Calculated properties

- orthorhombic RuMn₃ (Cmcm): r2SCAN real part of the relative permittivity at 633 nm 4.0, imaginary part of the relative permittivity at 633 nm 24
- hexagonal AlInCa (P6̄m2): r2SCAN real part of the relative permittivity at 633 nm -8.0, imaginary part of the relative permittivity at 633 nm 27
- tetragonal Ir₄RhNi (P4/mmm): r2SCAN real part of the relative permittivity at 633 nm -27, imaginary part of the relative permittivity at 633 nm 36
- Mg2ZnIn (P4/mmm): r2SCAN real part of the relative permittivity at 633 nm -20, imaginary part of the relative permittivity at 633 nm 22
- tetragonal Ga₄ZnIr₃Y₂ (P4̄m2): r2SCAN real part of the relative permittivity at 633 nm -6.8, imaginary part of the relative permittivity at 633 nm 15
- rhombohedral BiAuPd₄Mg₂ (R3̄m): r2SCAN real part of the relative permittivity at 633 nm -5.2, imaginary part of the relative permittivity at 633 nm 13
- cubic CdHg₂La (Fm3̄m): r2SCAN real part of the relative permittivity at 633 nm -9.9, imaginary part of the relative permittivity at 633 nm 8.8
- tetragonal In₆HfLa (P4/mmm): r2SCAN real part of the relative permittivity at 633 nm -10, imaginary part of the relative permittivity at 633 nm 27
- orthorhombic CuZr₄N₂ (Cmcm): r2SCAN real part of the relative permittivity at 633 nm 2.3, imaginary part of the relative permittivity at 633 nm 18
- tetragonal IrLa₅S₄ (I4/m): r2SCAN+rVV10 real part of the relative permittivity at 633 nm 0.43, imaginary part of the relative permittivity at 633 nm 4.4
- tetragonal Ga₂Ir₃Nb (P4/mmm): r2SCAN real part of the relative permittivity at 633 nm 8.1, imaginary part of the relative permittivity at 633 nm 25
- AgGa8Al6 (P-3): r2SCAN real part of the relative permittivity at 633 nm -33, imaginary part of the relative permittivity at 633 nm 29
- monoclinic Zn₆RuMg₂ (C2/m): r2SCAN real part of the relative permittivity at 633 nm -4.8, imaginary part of the relative permittivity at 633 nm 26
- hexagonal Ga₆La₂Ba (P6/mmm): r2SCAN real part of the relative permittivity at 633 nm 4.9, imaginary part of the relative permittivity at 633 nm 11
- Eu3Rh8B6 (Fmmm): r2SCAN real part of the relative permittivity at 633 nm 1.3, imaginary part of the relative permittivity at 633 nm 18
- tetragonal Pt₂MnMo (P4/mmm): r2SCAN real part of the relative permittivity at 633 nm 4.1, imaginary part of the relative permittivity at 633 nm 33
- monoclinic Ta₂HfSe₆ (C2/m): r2SCAN+rVV10 real part of the relative permittivity at 633 nm -0.37, imaginary part of the relative permittivity at 633 nm 9.7
- trigonal RuNb₂ (P3̄m1): r2SCAN real part of the relative permittivity at 633 nm -6.3, imaginary part of the relative permittivity at 633 nm 45
- cubic SnYBa₂O₆ (Fm3̄m): r2SCAN real part of the relative permittivity at 633 nm 2.4, imaginary part of the relative permittivity at 633 nm 0.18
- cubic Zn₃KCs₄F₁₂ (Im3̄m): r2SCAN real part of the relative permittivity at 633 nm 2.4, imaginary part of the relative permittivity at 633 nm 0.25
- hexagonal RuFe₃Zr₂ (P6₃/mmc): r2SCAN real part of the relative permittivity at 633 nm -0.97, imaginary part of the relative permittivity at 633 nm 31
- monoclinic CuPtZr₂ (P2₁/m): r2SCAN real part of the relative permittivity at 633 nm -4.9, imaginary part of the relative permittivity at 633 nm 19
- orthorhombic Y₃Ge₂S (Immm): r2SCAN real part of the relative permittivity at 633 nm 1.3, imaginary part of the relative permittivity at 633 nm 9.2
- tetragonal Au₅Sc₄Sr (P4/mmm): r2SCAN real part of the relative permittivity at 633 nm -3.0, imaginary part of the relative permittivity at 633 nm 7.0
- Y5AsSe4 (Immm): r2SCAN real part of the relative permittivity at 633 nm -2.5, imaginary part of the relative permittivity at 633 nm 1.6
- orthorhombic SnNi₂Ti₂ (Cmmm): r2SCAN real part of the relative permittivity at 633 nm 6.1, imaginary part of the relative permittivity at 633 nm 25
- monoclinic Al₂La₃Ge₂ (C2/m): r2SCAN real part of the relative permittivity at 633 nm 5.2, imaginary part of the relative permittivity at 633 nm 19
- Au2SbTe2 (P-3m1): r2SCAN+rVV10 real part of the relative permittivity at 633 nm -16, imaginary part of the relative permittivity at 633 nm 26
- hexagonal Ni₃Sc₂Si (P6₃/mmc): r2SCAN real part of the relative permittivity at 633 nm -0.43, imaginary part of the relative permittivity at 633 nm 20
- orthorhombic GaIn₂Sr₆ (Fmmm): r2SCAN real part of the relative permittivity at 633 nm -7.9, imaginary part of the relative permittivity at 633 nm 6.8
- trigonal Ni₂LaCaAs₂ (P3̄m1): r2SCAN real part of the relative permittivity at 633 nm 3.9, imaginary part of the relative permittivity at 633 nm 13
- tetragonal Pd₆TiLa (P4/mmm): r2SCAN real part of the relative permittivity at 633 nm 3.0, imaginary part of the relative permittivity at 633 nm 34